Simulation summary

Compound & System & Method & Remark & Result \\
\hline
a-GaZnO (Ga:Zn = 5:1) & H atom (neighbours Ga at 1.66 Å (which has 3 O), Ga at 1.78 Å (4 O); nearest O at 2.56 and 2.57 Å) at an O vacancy holding one H (charge 0; as H on metal; the missing O was bonded to 3 Ga; nearest metals Ga at 1.7 Å, Ga at 1.8 Å, Ga at 2.4 Å, Ga at 3.4 Å and Ga at 3.7 Å) & LAK on r2SCAN geometries & a learned potential made the glass; this form is never the stable one in HSE06 & s-like net spin within the atom's PAW radius 0.001 electrons \\
a-GaZnO (Ga:Zn = 1:2) & O atom (neighbours Ga at 1.82 Å (which has 3 O), Zn at 1.92 Å (4 O), Zn at 2.04 Å (5 O); 2.93 Å from the defect) at an O vacancy (charge +1; the missing O was bonded to 2 Ga and 2 Zn; nearest metals Zn at 1.7 Å, Ga at 1.8 Å, Ga at 2.2 Å, Zn at 2.9 Å and Ga at 3.6 Å) & LAK on r2SCAN geometries & a learned potential made the glass; this form is never the stable one in HSE06 & s-like net spin within the atom's PAW radius 0.005 electrons; p spin population ρ_p inside the atom's PAW sphere 0.070 electrons \\
amorphous In-Ga oxide (In:Ga = 1:5) & O atom (neighbours Ga at 1.89 Å (which has 3 O), Ga at 1.93 Å (5 O), Ga at 1.94 Å (4 O); 2.62 Å from the defect) at an O vacancy holding one H (charge 0; as H on metal; the missing O was bonded to 3 Ga; nearest metals Ga at 1.8 Å, Ga at 1.9 Å, Ga at 2.2 Å, Ga at 3.3 Å and In at 3.9 Å) & HSE06 on r2SCAN geometries & a learned potential made the glass; the structure isn't a minimum in HSE06; this form is never the stable one in HSE06 & s-like net spin within the atom's PAW radius 0.010 electrons; p spin population ρ_p inside the atom's PAW sphere 0.043 electrons \\
amorphous 5:1:6 indium-gallium-zinc oxide & Zn atom (neighbours O at 1.88, 1.90 and 1.92 Å; nearest metal Zn at 3.00 Å; 2.13 Å from the defect) at an O vacancy (charge +1; the missing O was bonded to 1 In, 1 Ga and 1 Zn; nearest metals Ga at 1.8 Å, Zn at 2.1 Å, In at 2.4 Å, Zn at 3.3 Å and Zn at 3.8 Å) & HSE06 on r2SCAN geometries & a learned potential made the glass; it may ionize in a larger cell; this form is never the stable one in HSE06 & s-like net spin within the atom's PAW radius 0.005 electrons; p spin population ρ_p inside the atom's PAW sphere 0.011 electrons; spin-up minus spin-down d occupation in the atom's PAW sphere 0.008 electrons \\
amorphous 1:3:2 indium-gallium-zinc oxide & Ga atom (neighbours O at 1.82, 1.85, 1.86 and 1.91 Å; nearest metal Zn at 3.13 Å; 4.74 Å from the defect) at an O vacancy holding one H (charge 0; as H on metal; the missing O was bonded to 2 In and 1 Ga; nearest metals In at 1.7 Å, In at 2.0 Å, Ga at 2.2 Å, Zn at 3.4 Å and Zn at 3.5 Å) & r2SCAN & a learned potential made the glass; this form is never the stable one in HSE06 & s-like net spin within the atom's PAW radius 0.003 electrons; p spin population ρ_p inside the atom's PAW sphere 0.002 electrons; spin-up minus spin-down d occupation in the atom's PAW sphere 0.001 electrons \\
a-GaZnO (Ga:Zn = 1:5) & O atom (neighbours Zn at 1.95 Å (which has 4 O), Zn at 2.00 Å (4 O), Zn at 2.02 Å (4 O), Zn at 2.11 Å (3 O); 2.23 Å from the defect) at an O vacancy (charge +1; the missing O was bonded to 4 Zn; nearest metals Zn at 1.8 Å, Zn at 2.1 Å, Zn at 2.3 Å, Zn at 2.5 Å and Zn at 3.4 Å) & LAK on r2SCAN geometries & a learned potential made the glass; this form is never the stable one in HSE06 & s-like net spin within the atom's PAW radius 0.007 electrons; p spin population ρ_p inside the atom's PAW sphere 0.041 electrons \\
amorphous 3:2:1 indium-gallium-zinc oxide & O atom (neighbours In at 2.07 Å (which has 4 O), In at 2.11 Å (5 O), In at 2.26 Å (6 O); 2.43 Å from the defect) at interstitial H (charge 0; as H on metal; nearest metals Ga at 1.9 Å, In at 2.4 Å, In at 2.5 Å, In at 2.6 Å and Ga at 2.9 Å) & r2SCAN & a learned potential made the glass; this form is never the stable one in HSE06 & s-like net spin within the atom's PAW radius 0.002 electrons; p spin population ρ_p inside the atom's PAW sphere 0.059 electrons \\
a-InZnO (In:Zn = 1:2) & H atom (neighbours Zn at 2.16 Å (which has 5 O); nearest O at 2.24 and 2.46 Å) with the most spin in its sphere at interstitial H (charge 0; as H on metal; nearest metals Zn at 2.2 Å, In at 2.5 Å, In at 2.6 Å, In at 2.9 Å and Zn at 3.0 Å) & HSE06 on r2SCAN geometries & a learned potential made the glass; the structure isn't a minimum in HSE06; this form is never the stable one in HSE06 & s-like net spin within the atom's PAW radius 0.319 electrons \\
a-Ga2O3 & Ga atom (neighbours O at 1.81, 1.86, 1.93 and 1.98 Å; nearest metal Ga at 2.94 Å; 4.92 Å from the defect) at an O vacancy (charge +1; the missing O was bonded to 3 Ga; nearest metals Ga at 1.8 Å, Ga at 1.8 Å, Ga at 1.9 Å, Ga at 3.4 Å and Ga at 3.5 Å) & r2SCAN & a learned potential made the glass; this form is never the stable one in HSE06 & s-like net spin within the atom's PAW radius 0.002 electrons; p spin population ρ_p inside the atom's PAW sphere 0.002 electrons; spin-up minus spin-down d occupation in the atom's PAW sphere 0.001 electrons \\
amorphous 2:3:1 indium-gallium-zinc oxide & O atom (neighbours Ga at 1.85 Å (which has 5 O), Zn at 2.11 Å (4 O), In at 2.14 Å (4 O), Zn at 2.16 Å (4 O); 3.32 Å from the defect) at an O vacancy (charge +1; the missing O was bonded to 1 In, 1 Ga and 1 Zn; nearest metals In at 1.9 Å, Zn at 2.3 Å, Ga at 2.6 Å, In at 3.0 Å and In at 3.2 Å) & LAK on r2SCAN geometries & a learned potential made the glass; this form is never the stable one in HSE06 & s-like net spin within the atom's PAW radius 0.004 electrons; p spin population ρ_p inside the atom's PAW sphere 0.047 electrons \\
amorphous InGaZnO4 of low density (4.75 g/cm³) & O atom (neighbours Ga at 1.86 Å (which has 4 O), In at 2.04 Å (5 O), In at 2.12 Å (4 O); 2.6 Å from the defect) at an O vacancy holding one H (charge 0; as H on metal; the missing O was bonded to 2 In and 1 Ga; nearest metals Ga at 1.7 Å, In at 2.7 Å, Zn at 3.3 Å, Ga at 3.3 Å and In at 3.4 Å) & HSE06 on r2SCAN geometries & a learned potential made the glass & s-like net spin within the atom's PAW radius 0.006 electrons; p spin population ρ_p inside the atom's PAW sphere 0.048 electrons \\
amorphous 4:1:1 indium-gallium-zinc oxide & H atom (neighbours Zn at 1.67 Å (which has 3 O), In at 2.14 Å (5 O); nearest O at 2.39 and 2.71 Å) at an O vacancy holding one H (charge 0; as H on metal; the missing O was bonded to 3 In and 1 Zn; nearest metals In at 1.9 Å, Ga at 1.9 Å, In at 2.5 Å, In at 3.0 Å and Zn at 3.0 Å) & HSE06 on r2SCAN geometries & a learned potential made the glass; the structure isn't a minimum in HSE06; it may ionize in a larger cell; this form is never the stable one in HSE06 & s-like net spin within the atom's PAW radius 0.022 electrons \\
a-InZnO (In:Zn = 1:5) & Zn atom (neighbours O at 1.95, 1.98, 2.01 and 2.26 Å; nearest metal Zn at 2.83 Å; 2.08 Å from the defect) at an O vacancy (charge +1; the missing O was bonded to 2 In and 2 Zn; nearest metals In at 2.0 Å, Zn at 2.1 Å, In at 2.5 Å, Zn at 2.6 Å and Zn at 3.4 Å) & LAK on r2SCAN geometries & a learned potential made the glass; it may ionize in a larger cell; this form is never the stable one in HSE06 & s-like net spin within the atom's PAW radius 0.002 electrons; p spin population ρ_p inside the atom's PAW sphere 0.002 electrons; spin-up minus spin-down d occupation in the atom's PAW sphere 0.005 electrons \\
amorphous In-Ga-Zn oxide (In:Ga:Zn = 3:1:2) & O atom (neighbours Zn at 2.06 Å (which has 4 O), In at 2.09 Å (6 O), In at 2.22 Å (5 O), In at 2.29 Å (7 O); 3.32 Å from the defect) at an O vacancy (charge +1; the missing O was bonded to 1 In and 2 Zn; nearest metals In at 2.0 Å, Zn at 2.1 Å, Zn at 2.2 Å, In at 3.3 Å and Ga at 3.5 Å) & LAK on r2SCAN geometries & a learned potential made the glass; this form is never the stable one in HSE06 & s-like net spin within the atom's PAW radius 0.003 electrons; p spin population ρ_p inside the atom's PAW sphere 0.042 electrons \\
amorphous 1:1:4 indium-gallium-zinc oxide & Zn atom (neighbours O at 1.97, 2.04 and 2.06 Å; nearest metal Zn at 2.74 Å; 1.7 Å from the defect) with the most spin in its sphere at an O vacancy (charge +1; the missing O was bonded to 1 In and 3 Zn; nearest metals Zn at 1.7 Å, Zn at 1.7 Å, Zn at 1.9 Å, In at 2.4 Å and Ga at 3.6 Å) & HSE06 on r2SCAN geometries & a learned potential made the glass; this form is never the stable one in HSE06 & s-like net spin within the atom's PAW radius 0.067 electrons; p spin population ρ_p inside the atom's PAW sphere 0.044 electrons; spin-up minus spin-down d occupation in the atom's PAW sphere 0.000 electrons \\
amorphous In-Ga-Zn oxide (In:Ga:Zn = 10:1:1) & O atom (neighbours In at 2.09 Å (which has 3 O), In at 2.20 Å (5 O), In at 2.27 Å (6 O), In at 2.31 Å (6 O); 3.32 Å from the defect) at an O vacancy (charge +1; the missing O was bonded to 3 In; nearest metals In at 1.7 Å, In at 2.1 Å, In at 2.7 Å, In at 3.0 Å and In at 3.5 Å) & HSE06 on r2SCAN geometries & a learned potential made the glass; the structure isn't a minimum in HSE06; this form is never the stable one in HSE06 & s-like net spin within the atom's PAW radius 0.004 electrons; p spin population ρ_p inside the atom's PAW sphere 0.058 electrons \\
amorphous 1:1:2 indium-gallium-zinc oxide & O atom (neighbours Ga at 1.81 Å (which has 3 O), Zn at 1.99 Å (4 O), In at 2.10 Å (6 O); 2.8 Å from the defect) at an O vacancy (charge +1; the missing O was bonded to 2 Ga and 1 Zn; nearest metals Ga at 1.5 Å, Ga at 1.8 Å, Zn at 2.0 Å, In at 3.2 Å and Zn at 3.2 Å) & r2SCAN & a learned potential made the glass; the structure isn't a minimum in HSE06; this form is never the stable one in HSE06 & s-like net spin within the atom's PAW radius 0.003 electrons; p spin population ρ_p inside the atom's PAW sphere 0.055 electrons \\
amorphous In-Ga oxide (In:Ga = 2:1) & H atom (neighbours In at 1.88 Å (which has 5 O), In at 1.93 Å (5 O); nearest O at 2.80 and 2.83 Å) at an O vacancy holding one H (charge 0; as H on metal; the missing O was bonded to 2 In and 1 Ga; nearest metals In at 1.9 Å, In at 2.0 Å, Ga at 2.7 Å, In at 3.4 Å and In at 3.6 Å) & LAK on r2SCAN geometries & a learned potential made the glass; it may ionize in a larger cell; this form is never the stable one in HSE06 & s-like net spin within the atom's PAW radius 0.006 electrons \\
a-GaZnO (Ga:Zn = 1:1) & Ga atom (neighbours O at 1.82, 1.84, 1.84 and 1.88 Å; nearest metal Zn at 3.01 Å; 4.8 Å from the defect) at an O vacancy (charge +1; the missing O was bonded to 2 Ga and 1 Zn; nearest metals Ga at 1.8 Å, Zn at 2.2 Å, Ga at 2.9 Å, Zn at 2.9 Å and Ga at 3.2 Å) & LAK on r2SCAN geometries & a learned potential made the glass; this form is never the stable one in HSE06 & s-like net spin within the atom's PAW radius 0.002 electrons; p spin population ρ_p inside the atom's PAW sphere 0.003 electrons; spin-up minus spin-down d occupation in the atom's PAW sphere 0.002 electrons \\
amorphous 1:3:6 indium-gallium-zinc oxide & Zn atom (neighbours O at 2.00, 2.01 and 2.03 Å; nearest metal Zn at 2.83 Å; 2.19 Å from the defect) at an O vacancy holding one H (charge 0; as H on metal; the missing O was bonded to 1 Ga and 3 Zn; nearest metals Zn at 1.8 Å, Ga at 1.9 Å, Zn at 2.2 Å, Zn at 2.7 Å and Zn at 3.5 Å) & r2SCAN & a learned potential made the glass; it may ionize in a larger cell; this form is never the stable one in HSE06 & s-like net spin within the atom's PAW radius 0.030 electrons; p spin population ρ_p inside the atom's PAW sphere 0.020 electrons; spin-up minus spin-down d occupation in the atom's PAW sphere 0.007 electrons \\
amorphous 5:1:3 indium-gallium-zinc oxide & In atom (neighbours O at 2.11, 2.14, 2.15, 2.21 and 2.48 Å; nearest metal Zn at 3.04 Å; 2.09 Å from the defect) at an O vacancy (charge +1; the missing O was bonded to 3 In and 1 Zn; nearest metals Zn at 1.8 Å, In at 2.1 Å, In at 2.2 Å, In at 2.8 Å and Zn at 3.0 Å) & HSE06 on r2SCAN geometries & a learned potential made the glass; it may ionize in a larger cell; this form is never the stable one in HSE06 & s-like net spin within the atom's PAW radius 0.061 electrons; p spin population ρ_p inside the atom's PAW sphere 0.031 electrons; spin-up minus spin-down d occupation in the atom's PAW sphere 0.009 electrons \\
a-InZnO (In:Zn = 1:1) & In atom (neighbours O at 2.07, 2.11, 2.13, 2.16 and 2.39 Å; H at 2.43 Å; nearest metal Zn at 2.99 Å; 2.43 Å from the defect) at interstitial H (charge 0; as H on metal; nearest metals Zn at 1.7 Å, In at 2.1 Å, In at 2.4 Å, In at 3.0 Å and In at 3.3 Å) & HSE06 on r2SCAN geometries & a learned potential made the glass; the structure isn't a minimum in HSE06; this form is never the stable one in HSE06 & s-like net spin within the atom's PAW radius -0.003 electrons; p spin population ρ_p inside the atom's PAW sphere -0.003 electrons; spin-up minus spin-down d occupation in the atom's PAW sphere 0.002 electrons \\
a-GaZnO (Ga:Zn = 2:1) & Ga atom (neighbours O at 1.85, 1.88, 1.89 and 1.96 Å; H at 1.88 and 2.13 Å; nearest metal Ga at 2.98 Å; 1.88 Å from the defect) at an O vacancy holding two H (charge +1; as two H on metals; the missing O was bonded to 2 Ga and 1 Zn; nearest metals Zn at 1.8 Å, Ga at 1.9 Å, Ga at 2.2 Å, Ga at 3.0 Å and Ga at 3.3 Å) & r2SCAN & a learned potential made the glass; the structure isn't a minimum in HSE06; this form is never the stable one in HSE06 & s-like net spin within the atom's PAW radius -0.003 electrons; p spin population ρ_p inside the atom's PAW sphere 0.002 electrons; spin-up minus spin-down d occupation in the atom's PAW sphere 0.012 electrons \\
amorphous 1:2:1 indium-gallium-zinc oxide & Ga atom (neighbours O at 1.87, 1.87, 1.90, 1.92 and 2.17 Å; nearest metal Zn at 3.08 Å; 4.19 Å from the defect) at an O vacancy (charge +1; the missing O was bonded to 3 Ga; nearest metals Ga at 1.7 Å, Ga at 2.7 Å, Ga at 3.2 Å, Zn at 3.3 Å and Zn at 3.4 Å) & HSE06 on r2SCAN geometries & a learned potential made the glass; this form is never the stable one in HSE06 & s-like net spin within the atom's PAW radius 0.003 electrons; p spin population ρ_p inside the atom's PAW sphere 0.000 electrons; spin-up minus spin-down d occupation in the atom's PAW sphere 0.001 electrons \\
a-InGaO (In:Ga = 1:2) & O atom (neighbours Ga at 2.03 Å (which has 5 O), Ga at 2.07 Å (4 O), In at 2.13 Å (5 O), In at 2.24 Å (4 O); 2.48 Å from the defect) at an O vacancy holding one H (charge 0; as H on metal; the missing O was bonded to 3 In and 1 Ga; nearest metals Ga at 1.8 Å, In at 2.2 Å, In at 2.4 Å, In at 2.8 Å and Ga at 3.0 Å) & LAK on r2SCAN geometries & a learned potential made the glass; this form is never the stable one in HSE06 & s-like net spin within the atom's PAW radius 0.006 electrons; p spin population ρ_p inside the atom's PAW sphere 0.048 electrons \\
amorphous 2:1:2 indium-gallium-zinc oxide & Zn atom (neighbours O at 1.93, 1.94 and 2.11 Å; nearest metal In at 3.00 Å; 1.89 Å from the defect) at an O vacancy (charge +1; the missing O was bonded to 2 In, 1 Ga and 1 Zn; nearest metals Ga at 1.8 Å, Zn at 1.9 Å, In at 2.7 Å, In at 2.7 Å and Zn at 3.3 Å) & HSE06 on r2SCAN geometries & a learned potential made the glass; this form is never the stable one in HSE06 & s-like net spin within the atom's PAW radius 0.049 electrons; p spin population ρ_p inside the atom's PAW sphere 0.045 electrons; spin-up minus spin-down d occupation in the atom's PAW sphere 0.003 electrons \\